Relaxed structures from a DFT study of interstitial F near the interface of amorphous Al2O3 on amorphous InGaZn4O7

They can include metastable forms and reference structures, such as a clean host or a free molecule. Learned potentials proposed many of the starting structures, and made any amorphous part.

A periodic cell (Al52FGa11In11O155Zn44, charge +1), relaxed in HSE06:
274
Lattice="11 0 0 0 11 0 0 0 25.5228" pbc="T T T"
Al 3.624 1.35 0.04
Zn 3.568 4.388 0.049
Zn 0.556 1.342 0.178
O 5.519 3.893 0.179
O 8.562 7.758 0.176
Al 10.691 4.583 0.341
Zn 2.236 6.989 0.396
Zn 10.516 7.91 0.427
Zn 5.095 8.642 0.391
Ga 6.646 0.498 0.51
O 7.002 9.73 0.581
In 7.576 5.824 0.68
O 3.21 8.854 0.785
Zn 8.622 2.297 1.413
O 2.998 5.608 1.427
O 6.019 7.201 1.427
O 3.96 1.866 1.696
O 10.435 1.554 1.817
O 6.876 1.363 2.111
O 7.77 3.977 2.063
O 10.868 4.468 2.125
O 0.887 7.598 2.088
In 7.752 8.447 2.112
In 5.722 3.19 2.264
Zn 4.468 6.515 2.372
Zn 1.365 5.688 2.567
O 8.667 6.584 2.555
Zn 2.376 8.903 2.618
Zn 10.719 10.888 2.767
O 9.547 9.349 2.931
O 1.686 10.687 3.038
Ga 3.067 0.959 3.051
Zn 0.339 2.777 3.154
O 4.872 4.864 3.299
Zn 10.492 7.681 3.511
In 8.946 4.81 3.627
O 3.809 7.911 3.608
O 6.971 9.587 3.628
O 4.41 0.003 3.842
O 2.179 2.437 3.801
Zn 6.319 0.635 3.854
O 5.531 2.529 4.362
O 1.964 5.455 4.436
Zn 5.296 8.946 4.418
In 3.444 3.85 4.625
Ga 8.657 10.004 4.579
O 10.207 3.377 4.687
O 10.285 0.152 4.759
Zn 5.763 5.706 4.813
O 0.936 8.38 4.833
O 9.966 6.297 5.003
Zn 2.614 7.303 5.047
Zn 1.043 10.333 5.14
O 7.688 0.417 5.348
O 7.584 4.999 5.269
O 6.358 7.358 5.518
Zn 4.279 0.456 5.734
In 0.388 4.823 5.716
O 8.93 8.618 5.767
Zn 9.423 1.548 5.894
Ga 8.131 6.851 5.87
O 4.645 4.635 6.074
O 2.419 0.211 6.194
In 6.444 3.219 6.163
O 5.121 9.732 6.191
In 10.76 7.947 6.55
O 1.8 3.585 6.662
O 3.25 7.731 6.812
Zn 6.666 10.774 6.905
O 5.398 1.443 7.034
Zn 1.516 1.656 6.994
O 8.184 2.446 7.125
Zn 5.308 8.093 7.17
O 0.554 6.165 7.39
Zn 2.749 9.576 7.45
O 0.734 9.461 7.485
O 10.698 1.466 7.569
O 8.707 6.865 7.696
Zn 4.673 5.09 7.961
O 6.239 4.016 8.195
Zn 2.337 6.765 8.18
Zn 9.689 2.845 8.5
Ga 1.96 3.822 8.516
O 5.593 6.746 8.495
O 6.826 9.653 8.466
Zn 4.222 1.181 8.564
Zn 0.036 10.836 8.618
Zn 6.963 2.303 8.734
Zn 7.292 5.63 8.756
O 2.528 2.097 8.857
Zn 10.226 5.72 8.881
O 3.826 10.302 8.916
O 3.099 5.124 9.094
In 8.366 8.456 9.122
O 8.772 4.462 9.273
O 0.378 4.017 9.402
O 9.501 10.111 9.678
O 2.294 7.797 9.754
O 5.697 1.361 9.917
Zn 5.699 10.209 10.05
O 8.553 2.035 10.074
O 10.347 7.146 10.199
Zn 5.553 7.284 10.348
O 1.141 10.972 10.257
O 7.539 7.066 10.408
Ga 8.5 0.331 10.737
In 2.841 9.612 10.676
Ga 1.006 7.306 10.911
In 2.131 1.683 10.954
Ga 8.382 3.712 10.98
Zn 3.511 5.067 11.198
O 4.75 8.833 11.203
O 3.693 3.128 11.323
Zn 10.756 9.954 11.349
Ga 5.389 2.424 11.366
O 6.605 3.829 11.419
Zn 0.352 4.377 11.356
O 7.13 10.394 11.388
O 3.44 0.296 11.842
O 9.544 4.899 11.814
Zn 8.949 6.922 11.779
O 1.64 5.817 11.906
O 4.979 6.16 11.877
O 1.166 8.79 11.987
O 0.668 2.627 12.143
O 9.671 0.331 12.158
O 9.396 8.6 12.712
Zn 6.391 5.256 12.806
Zn 4.819 7.884 12.941
Ga 10.165 1.834 13.033
Zn 7.796 9.652 13.036
O 8.534 2.728 13.056
O 5.596 1.649 13.163
Al 4.054 0.56 13.435
O 3.512 4.879 13.565
O 7.968 6.16 13.637
Al 2.051 6.222 13.661
Zn 0.064 8.613 13.675
Zn 9.272 4.766 13.761
O 3.084 7.632 13.832
Zn 4.419 3.198 14.111
O 6.409 8.382 14.113
O 3.111 1.782 14.188
Ga 7.125 2.343 14.177
Zn 1.427 2.687 14.204
O 0.489 6.812 14.329
O 0.089 1.241 14.442
O 6.26 4.041 14.43
O 4.24 10.056 14.401
O 10.684 3.864 14.514
O 2.385 4.597 14.477
O 7.22 10.747 14.619
O 1.272 9.703 14.83
Al 7.615 7.312 14.963
Al 2.869 8.954 14.963
Al 5.831 9.804 15.269
Al 0.338 0.005 15.589
O 9.156 7.766 15.843
O 7.807 1.916 15.857
Al 8.119 0.206 16.047
Al 0.004 6.835 16.028
O 9.683 10.407 15.984
Al 5.921 4.834 16.086
O 4.262 5.63 16.104
O 4.54 3.181 16.179
Al 10.81 3.871 16.229
O 6.726 6.456 16.197
O 1.524 3.264 16.377
Al 3.05 4.29 16.352
F 1.611 6.026 16.449
O 5.346 0.169 16.606
O 3.155 8.362 16.589
O 10.101 5.47 16.678
O 6.482 8.956 16.713
O 7.398 4.223 17.033
Al 9.717 8.983 17.021
O 0.857 0.569 17.087
O 0.329 8.255 17.098
Al 4.844 1.762 17.198
O 9.853 2.959 17.321
Al 3.54 6.466 17.538
Al 1.591 1.983 17.638
Al 7.965 2.582 17.578
Al 8.607 5.347 17.652
O 7.748 0.045 17.788
Al 6.436 7.48 17.799
Al 1.926 8.649 17.856
O 3.275 1.525 17.996
Al 6.11 10.265 18.022
O 3.095 4.708 18.072
O 6.167 2.387 18.239
O 5.069 6.539 18.47
O 7.8 6.623 18.566
O 2.462 7.23 18.695
O 9.464 9.443 18.709
O 2.224 10.044 18.852
O 1.087 2.934 19.024
O 8.784 1.923 19.132
O 5.934 8.822 19.07
Al 10.192 3.087 19.183
O 9.165 4.59 19.201
Al 8.948 0.162 19.284
Al 3.349 0.325 19.299
O 5.117 0.167 19.358
Al 2.519 4.179 19.64
Al 5.76 3.111 19.774
O 6.462 4.708 20.102
O 1.121 5.323 20.108
Al 5.196 5.934 20.126
Al 9.998 8.523 20.1
O 3.97 3.091 20.173
Al 8.16 5.658 20.215
O 0.725 8.425 20.168
O 10.679 0.273 20.281
Al 2.007 6.982 20.38
Al 1.181 10.155 20.448
O 9.309 7.026 20.501
Al 5.035 8.646 20.592
O 7.766 10.8 20.587
O 3.577 5.57 20.677
O 2.456 0.41 20.818
Al 6.129 0.35 20.919
O 10.506 3.045 21.009
O 3.313 8.338 21.011
O 5.956 2.08 21.19
O 5.864 7.17 21.208
Al 0.532 4.399 21.458
Al 10.753 1.434 21.704
O 9.538 9.205 21.68
O 5.298 9.986 21.675
Al 4.319 2.615 21.896
O 2.157 3.794 22.032
O 8.362 5.577 22.066
O 1.836 6.653 22.17
Al 9.032 7.316 22.23
Al 8.415 10.487 22.26
O 0.946 10.092 22.381
O 9.241 1.127 22.549
Al 3.28 5.338 22.537
Al 2.358 0.32 22.607
O 3.98 1.135 22.787
O 4.715 4.081 22.848
Al 2.986 8.068 22.78
O 1.086 1.626 22.946
O 6.839 0.324 22.995
O 10.766 4.852 22.991
O 7.63 7.963 23.02
Al 5.98 7.226 23.108
O 4.22 6.822 23.18
O 10.442 7.511 23.304
O 7.555 3.39 23.413
Al 8.946 4.6 23.37
Al 10.622 9.325 23.396
Al 5.068 10.553 23.405
O 3.259 9.845 23.5
Al 7.897 1.669 23.554
Al 0.82 6.366 23.681
Al 1.654 3.272 23.773
O 8.968 9.956 23.924
Al 6.048 4.229 24.026
O 2.275 5.086 24.097
O 5.749 8.869 24.103
O 6.548 5.888 24.228
O 1.943 7.871 24.245
Al 7.702 8.897 24.572
O 3.028 2.736 24.754
Al 2.124 9.577 25.02
O 5.051 0.409 25.091
O 0.398 3.169 25.092
O 9.073 4.737 25.147
O 0.305 9.549 25.102
O 8.008 1.476 25.274
O 0.345 6.152 25.439
O 2.179 0.329 25.495

A periodic cell (Al52FGa11In11O155Zn44, charge +1), relaxed in HSE06:
274
Lattice="11 0 0 0 11 0 0 0 25.5228" pbc="T T T"
Al 3.619 1.348 0.044
Zn 3.557 4.379 0.054
Zn 0.551 1.335 0.19
O 5.505 3.876 0.181
O 8.564 7.765 0.183
Al 10.69 4.577 0.342
Zn 2.236 6.988 0.397
Zn 10.518 7.908 0.434
Zn 5.094 8.644 0.396
Ga 6.643 0.502 0.511
O 7.003 9.734 0.582
In 7.58 5.83 0.686
O 3.208 8.853 0.787
Zn 8.619 2.298 1.419
O 2.997 5.607 1.43
O 6.019 7.205 1.434
O 3.953 1.865 1.7
O 10.433 1.554 1.827
O 6.871 1.365 2.113
O 7.767 3.98 2.067
O 10.869 4.465 2.126
O 0.885 7.598 2.09
In 7.752 8.454 2.116
In 5.718 3.191 2.267
Zn 4.467 6.516 2.375
Zn 1.363 5.688 2.569
O 8.667 6.587 2.559
Zn 2.373 8.905 2.621
Zn 10.721 10.89 2.78
O 9.546 9.353 2.939
O 1.686 10.688 3.045
Ga 3.066 0.96 3.059
Zn 0.339 2.778 3.161
O 4.87 4.866 3.304
Zn 10.492 7.684 3.516
In 8.945 4.812 3.631
O 3.808 7.914 3.61
O 6.971 9.592 3.633
O 4.411 0.005 3.847
O 2.179 2.439 3.81
Zn 6.32 0.639 3.858
O 5.53 2.531 4.368
O 1.964 5.458 4.439
Zn 5.293 8.952 4.419
In 3.444 3.854 4.633
Ga 8.657 10.007 4.587
O 10.208 3.382 4.693
O 10.286 0.155 4.77
Zn 5.764 5.707 4.817
O 0.936 8.383 4.836
O 9.965 6.301 5.007
Zn 2.614 7.307 5.05
Zn 1.043 10.335 5.159
O 7.584 5 5.274
O 7.688 0.422 5.354
O 6.36 7.361 5.518
Zn 4.285 0.463 5.738
In 0.389 4.828 5.721
O 8.93 8.623 5.775
Zn 9.426 1.553 5.901
Ga 8.133 6.854 5.873
O 4.647 4.638 6.08
O 2.426 0.221 6.2
In 6.447 3.221 6.169
O 5.124 9.736 6.196
In 10.761 7.952 6.553
O 1.806 3.594 6.67
O 3.252 7.737 6.814
Zn 6.668 10.775 6.912
O 5.403 1.447 7.041
Zn 1.525 1.666 7.001
O 8.188 2.452 7.133
Zn 5.311 8.094 7.168
O 0.558 6.173 7.391
O 0.737 9.476 7.476
Zn 2.757 9.582 7.453
O 10.705 1.478 7.573
O 8.71 6.867 7.699
Zn 4.674 5.092 7.968
O 6.242 4.021 8.202
Zn 2.343 6.77 8.184
Zn 9.695 2.853 8.507
Ga 1.961 3.831 8.525
O 5.598 6.749 8.493
O 6.831 9.655 8.472
Zn 4.226 1.19 8.57
Zn 0.042 10.847 8.618
Zn 6.97 2.311 8.743
Zn 7.295 5.635 8.758
O 2.536 2.111 8.873
Zn 10.229 5.728 8.882
O 3.83 10.311 8.921
O 3.103 5.131 9.105
In 8.372 8.457 9.13
O 8.775 4.47 9.279
O 0.378 4.033 9.404
O 9.501 10.123 9.672
O 2.29 7.809 9.752
O 5.703 1.365 9.923
O 8.559 2.044 10.085
Zn 5.701 10.21 10.052
O 10.344 7.156 10.199
Zn 5.558 7.292 10.345
O 1.147 10.983 10.258
O 7.543 7.068 10.415
Ga 8.495 0.335 10.736
In 2.843 9.621 10.68
Ga 1.003 7.318 10.91
In 2.139 1.692 10.97
Ga 8.394 3.725 10.986
Zn 3.515 5.073 11.213
O 4.749 8.835 11.2
Zn 10.754 9.962 11.336
Ga 5.402 2.42 11.377
O 3.708 3.135 11.352
O 6.62 3.822 11.436
Zn 0.348 4.387 11.364
O 7.128 10.398 11.395
O 9.544 4.909 11.834
Zn 8.951 6.921 11.794
O 3.445 0.3 11.856
O 1.634 5.83 11.914
O 4.992 6.162 11.87
O 1.168 8.804 11.982
O 0.663 2.634 12.126
O 9.663 0.33 12.159
O 9.402 8.612 12.699
Zn 6.411 5.269 12.8
Zn 4.813 7.879 12.933
Ga 10.182 1.83 13.02
Zn 7.802 9.655 13.042
O 8.564 2.747 13.097
O 5.608 1.647 13.179
Al 4.045 0.57 13.455
O 3.539 4.92 13.589
Al 2.025 6.248 13.662
O 7.977 6.162 13.65
Zn 0.067 8.665 13.668
Zn 9.293 4.75 13.802
O 3.075 7.647 13.811
Zn 4.42 3.218 14.068
O 6.385 8.374 14.118
O 3.112 1.818 14.18
Ga 7.135 2.36 14.189
Zn 1.415 2.72 14.261
O 0.111 1.243 14.421
O 6.261 4.05 14.423
O 0.493 6.877 14.355
O 4.217 10.064 14.426
O 10.787 3.948 14.533
O 2.42 4.677 14.521
O 7.219 10.73 14.635
O 1.273 9.724 14.846
Al 7.588 7.31 14.968
Al 2.851 8.942 14.966
Al 5.815 9.803 15.271
Al 0.349 0.038 15.594
O 9.103 7.895 15.8
O 7.836 1.925 15.868
Al 10.781 6.877 15.969
O 9.697 10.465 15.994
Al 8.115 0.215 16.052
Al 5.902 4.815 16.083
O 4.259 5.641 16.124
O 4.595 3.185 16.192
O 6.76 6.43 16.238
Al 10.933 4.106 16.263
O 1.602 3.213 16.354
Al 3.102 4.242 16.363
O 9.761 5.537 16.469
F 1.103 5.668 16.523
O 5.356 0.176 16.603
O 3.084 8.265 16.574
O 6.375 8.924 16.721
Al 9.708 9.046 17.026
O 0.859 0.551 17.113
O 7.306 4.191 17.067
O 0.272 8.217 17.088
Al 4.871 1.758 17.219
O 9.96 3.094 17.297
Al 1.595 1.978 17.627
Al 8.012 2.619 17.561
Al 8.465 5.376 17.624
Al 3.575 6.469 17.571
Al 6.415 7.493 17.835
O 7.748 10.968 17.779
Al 1.868 8.603 17.851
O 3.285 1.514 17.989
Al 6.095 10.252 18.022
O 3.08 4.728 18.06
O 6.199 2.338 18.274
O 5.063 6.548 18.515
O 7.759 6.644 18.619
O 2.418 7.184 18.678
O 9.48 9.44 18.725
O 2.219 10.004 18.832
O 8.862 1.901 19.027
O 1.124 2.938 19.023
Al 10.223 3.13 19.134
O 5.948 8.825 19.1
O 9.117 4.593 19.157
Al 8.96 0.152 19.272
Al 3.336 0.295 19.275
O 5.101 0.147 19.353
Al 2.513 4.171 19.632
Al 5.766 3.102 19.778
O 6.458 4.699 20.119
O 1.11 5.312 20.107
Al 9.998 8.502 20.105
O 3.975 3.1 20.165
Al 8.16 5.651 20.221
Al 5.197 5.923 20.164
O 0.725 8.41 20.159
O 10.68 0.263 20.288
Al 2.002 6.964 20.381
Al 1.175 10.14 20.443
O 9.333 6.998 20.513
Al 5.035 8.638 20.608
O 7.771 10.832 20.581
O 3.565 5.569 20.681
O 2.455 0.386 20.801
Al 6.119 0.345 20.904
O 10.496 3.055 20.974
O 3.311 8.325 21.005
O 5.946 2.071 21.195
O 5.862 7.165 21.233
Al 0.527 4.393 21.46
Al 10.743 1.447 21.683
O 9.521 9.195 21.674
O 5.301 9.984 21.679
Al 4.31 2.614 21.891
O 2.152 3.788 22.034
O 8.35 5.57 22.073
O 1.827 6.647 22.172
Al 9.027 7.309 22.236
Al 8.417 10.497 22.254
O 0.951 10.067 22.376
O 9.238 1.14 22.544
Al 3.271 5.332 22.544
Al 2.352 0.31 22.593
O 3.968 1.132 22.779
O 4.709 4.079 22.848
Al 2.977 8.065 22.779
O 1.078 1.619 22.924
O 6.842 0.319 23.005
O 10.757 4.841 22.993
O 7.628 7.949 23.038
Al 5.974 7.223 23.127
O 4.21 6.819 23.187
O 10.438 7.507 23.306
O 7.546 3.386 23.421
Al 8.937 4.595 23.377
Al 10.622 9.319 23.398
Al 5.067 10.554 23.407
O 3.257 9.841 23.498
Al 7.895 1.667 23.56
Al 0.815 6.361 23.685
Al 1.646 3.26 23.771
O 8.972 9.958 23.916
Al 6.038 4.222 24.034
O 2.265 5.079 24.099
O 5.745 8.868 24.108
O 6.537 5.881 24.245
O 1.938 7.868 24.246
Al 7.705 8.902 24.574
O 3.018 2.729 24.753
Al 2.123 9.575 25.02
O 5.048 0.412 25.091
O 0.389 3.159 25.091
O 0.303 9.547 25.102
O 9.07 4.736 25.152
O 8.012 1.475 25.279
O 0.341 6.148 25.442
O 2.174 0.325 25.5

A periodic cell (Al52FGa11In11O155Zn44, charge -1), relaxed in HSE06:
274
Lattice="11 0 0 0 11 0 0 0 25.5228" pbc="T T T"
Al 3.607 1.338 0.018
Zn 3.569 4.386 0.025
Zn 0.553 1.344 0.159
O 5.512 3.874 0.163
O 8.557 7.76 0.16
Al 10.682 4.595 0.332
Zn 2.256 6.941 0.31
Zn 10.516 7.907 0.421
Zn 5.079 8.627 0.351
Ga 6.637 0.492 0.492
O 7.003 9.726 0.555
In 7.563 5.829 0.653
O 3.186 8.819 0.752
Zn 8.618 2.287 1.41
O 2.995 5.61 1.417
O 6 7.204 1.412
O 3.955 1.844 1.681
O 10.439 1.553 1.816
O 6.866 1.351 2.099
O 7.772 3.969 2.056
O 10.868 4.484 2.114
O 0.853 7.599 2.102
In 7.746 8.452 2.091
In 5.719 3.187 2.253
Zn 4.457 6.519 2.375
O 8.631 6.579 2.541
Zn 1.364 5.711 2.564
Zn 2.36 8.888 2.588
Zn 10.725 10.894 2.783
O 9.537 9.36 2.929
Ga 3.057 0.953 3.041
O 1.683 10.673 3.036
Zn 0.337 2.793 3.145
O 4.869 4.868 3.298
In 8.941 4.82 3.627
Zn 10.489 7.702 3.551
O 3.79 7.913 3.615
O 6.956 9.581 3.616
O 4.399 0.012 3.846
O 2.182 2.443 3.785
Zn 6.303 0.642 3.854
O 5.555 2.542 4.35
O 1.964 5.459 4.439
Zn 5.298 8.925 4.431
In 3.439 3.851 4.633
Ga 8.637 10.006 4.572
O 10.216 3.392 4.678
O 10.274 0.154 4.773
Zn 5.763 5.697 4.824
O 0.913 8.37 4.883
O 9.964 6.291 5.007
Zn 2.604 7.316 5.077
Zn 1.008 10.312 5.193
O 7.674 0.415 5.348
O 7.587 5.007 5.277
O 6.343 7.353 5.543
Zn 4.249 0.438 5.738
In 0.392 4.823 5.73
O 8.927 8.612 5.734
Zn 9.428 1.524 5.944
Ga 8.12 6.856 5.891
O 4.646 4.625 6.079
O 2.397 0.199 6.212
In 6.452 3.202 6.181
O 5.119 9.731 6.186
In 10.723 7.925 6.613
O 1.809 3.57 6.666
O 3.24 7.731 6.848
Zn 6.642 10.806 6.918
O 5.367 1.448 7.008
Zn 1.526 1.643 7.052
O 8.195 2.443 7.143
Zn 5.312 8.13 7.227
O 0.568 6.146 7.412
O 0.713 9.456 7.512
Zn 2.729 9.573 7.487
O 10.707 1.453 7.607
O 8.757 6.931 7.708
Zn 4.705 5.114 7.964
O 6.279 4.047 8.179
Zn 2.327 6.78 8.242
Ga 1.991 3.823 8.522
O 5.617 6.758 8.521
O 6.779 9.665 8.466
Zn 4.252 1.167 8.583
Zn 9.729 2.851 8.56
Zn 0.047 10.823 8.697
Zn 7.027 2.381 8.815
Zn 7.335 5.631 8.834
O 2.571 2.108 8.886
O 3.829 10.291 8.924
Zn 10.287 5.706 8.975
O 3.135 5.115 9.095
In 8.349 8.53 9.139
O 8.814 4.469 9.34
O 0.424 3.998 9.43
O 9.512 10.13 9.721
O 5.707 1.415 9.919
O 2.383 7.725 9.86
O 8.593 2.046 10.085
Zn 5.726 10.26 10.117
O 10.492 7.108 10.275
O 1.183 10.972 10.29
O 7.559 7.088 10.386
Zn 5.546 7.283 10.383
In 2.856 9.604 10.715
Ga 8.607 0.378 10.85
In 2.171 1.69 10.989
Ga 8.456 3.675 11.124
Ga 1.118 7.284 11.099
Zn 3.5 5.11 11.215
O 4.793 8.848 11.229
O 6.631 3.897 11.337
Ga 5.429 2.475 11.388
Zn 0.446 4.4 11.404
O 7.182 10.449 11.41
O 3.73 3.188 11.459
Zn 10.826 9.959 11.524
Zn 9.007 6.945 11.705
O 3.55 0.328 11.788
O 9.636 4.927 11.852
O 4.973 6.149 11.931
O 1.755 5.769 12.049
O 1.26 8.813 12.072
O 9.827 0.452 12.199
O 0.771 2.66 12.172
O 9.413 8.681 12.56
Zn 6.491 5.295 12.762
O 8.468 2.628 12.88
Zn 4.772 7.869 12.973
O 5.654 1.668 13.14
Zn 7.771 9.625 13.052
Ga 10.214 2.006 13.158
Al 4.15 0.547 13.402
O 8.025 6.242 13.563
Zn 9.719 5.316 13.824
O 3.071 7.55 13.881
Zn 10.756 8.534 13.942
Al 2.087 6.088 14.002
Ga 7.15 2.435 14.134
Zn 4.359 3.255 14.09
O 6.351 8.343 14.11
O 3.205 1.678 14.24
Zn 1.592 2.692 14.176
O 2.799 4.458 14.243
O 0.323 6.618 14.269
O 4.246 10.011 14.321
O 10.531 3.703 14.36
O 6.247 4.098 14.356
O 0.197 1.266 14.466
O 7.231 10.652 14.653
O 1.212 9.652 14.773
Al 7.642 7.367 14.897
Al 2.835 8.961 14.903
Al 5.791 9.778 15.278
O 9.167 8.082 15.409
Al 0.373 10.997 15.585
O 7.81 1.912 15.791
Al 8.151 0.2 16.031
O 1.99 6.046 16.035
O 4.601 3.235 16.136
Al 10.753 3.751 16.083
Al 6.023 4.831 16.064
O 4.479 5.71 16.06
Al 0.337 6.655 16.107
O 9.736 10.463 16.067
O 1.517 3.296 16.243
Al 3.063 4.426 16.153
O 7.048 6.452 16.283
O 10.154 5.397 16.491
O 5.321 0.18 16.561
O 3.208 8.492 16.556
O 6.347 8.914 16.734
O 0.421 8.25 16.926
O 1.02 0.545 17.037
O 7.47 4.222 16.985
Al 9.731 8.865 16.959
Al 4.85 1.8 17.121
O 9.892 2.848 17.25
Al 3.46 6.514 17.373
Al 1.632 2.04 17.523
Al 7.99 2.608 17.539
Al 8.529 5.593 17.562
O 7.709 0.049 17.759
F 9.31 7.289 17.766
Al 1.942 8.716 17.778
O 3.117 4.721 17.938
Al 6.352 7.503 17.868
O 3.297 1.574 17.956
Al 6.074 10.28 17.987
O 6.167 2.387 18.205
O 4.89 6.694 18.468
O 2.334 7.221 18.575
O 9.563 9.555 18.658
O 7.38 6.404 18.779
O 1.101 2.97 18.924
O 2.212 10.046 18.863
O 8.787 1.954 19.105
Al 10.203 3.134 19.088
O 9.182 4.648 19.072
O 6.002 8.879 19.119
Al 8.95 0.186 19.23
O 5.071 0.166 19.318
Al 3.307 0.374 19.26
Al 2.533 4.2 19.492
Al 5.698 3.054 19.749
Al 5.226 5.933 20.036
Al 9.957 8.502 20.005
O 3.905 3.061 20.133
O 1.143 5.306 20.059
O 6.383 4.601 20.189
Al 8.118 5.57 20.19
O 0.688 8.411 20.168
O 10.683 0.303 20.292
Al 1.997 6.986 20.299
O 9.217 7.029 20.438
Al 1.149 10.151 20.424
O 3.59 5.562 20.619
Al 5.022 8.627 20.569
O 7.761 10.841 20.557
Al 6.095 0.321 20.842
O 2.436 0.422 20.805
O 10.52 3.071 20.939
O 3.291 8.328 20.961
O 5.869 2.025 21.177
O 5.827 7.155 21.203
Al 0.575 4.386 21.415
O 9.511 9.193 21.627
Al 10.732 1.472 21.666
O 5.278 9.983 21.655
Al 4.237 2.613 21.869
O 2.175 3.77 22.049
O 8.384 5.538 22.037
O 1.828 6.627 22.118
Al 9.006 7.309 22.162
Al 8.417 10.503 22.212
O 0.947 10.065 22.372
O 9.228 1.151 22.532
Al 3.283 5.334 22.482
Al 2.326 0.317 22.586
Al 2.961 8.06 22.726
O 3.929 1.144 22.814
O 4.691 4.061 22.843
O 1.049 1.628 22.939
O 6.837 0.304 23.011
O 10.794 4.81 22.969
O 7.621 7.92 23.011
Al 5.959 7.213 23.073
O 4.194 6.825 23.164
O 10.422 7.483 23.246
Al 8.962 4.578 23.347
Al 10.606 9.296 23.346
O 7.551 3.38 23.41
Al 5.058 10.558 23.378
Al 7.883 1.657 23.546
O 3.252 9.83 23.478
Al 0.808 6.357 23.633
Al 1.626 3.284 23.766
O 8.964 9.943 23.878
Al 6.035 4.214 23.997
O 2.276 5.101 24.085
O 5.745 8.863 24.079
O 6.514 5.877 24.218
O 1.917 7.864 24.192
Al 7.695 8.89 24.533
O 2.975 2.736 24.782
Al 2.105 9.558 24.979
O 5.038 0.398 25.082
O 0.37 3.172 25.091
O 9.07 4.749 25.125
O 0.286 9.526 25.07
O 8.008 1.471 25.269
O 0.341 6.159 25.412
O 2.163 0.307 25.484
